Simulation summary

crystal; system; theory; remark; computed mean energy of the lowest minority-spin impurity band in the gap above the valence band edge [eV]; computed bottom of the lowest-lying minority-spin impurity band within the bandgap, relative to the VBM [eV]; computed upper band edge of the lowest minority-channel dopant band within the bandgap, referenced to the VBM [eV]; filling fraction of the lowest-lying minority-spin impurity band within the gap [%]; Ca weight of the lowest minority-spin impurity band in the band gap [%]; projected weight on the calcium dopant's neighbours of the lowest minority-spin impurity band in the band gap [%]
Ga-site-doped GaN (P63mc, [Ca]/([Ca]+[Ga]) = 6.25%, N_Ca = 2.7×10²¹ cm⁻³); non-SOC calculation, ordered array of neutral impurities, host at its undoped r2SCAN lattice constants; HSE06 on r2SCAN geometries; "not checked against measurements; the valence band edge is ill-defined"; 0.48; 0.41; 0.82; 92; 10; 71